Simulation summary

rhombohedral CdGeN2 [R-3m, #166]
functional: HSEsol
calculated band gap Eg: 1.69 eV

cubic Li3TaSe4 [P-43m, #215]
functional: PBE
atomic volume: 31.4 Å^3/atom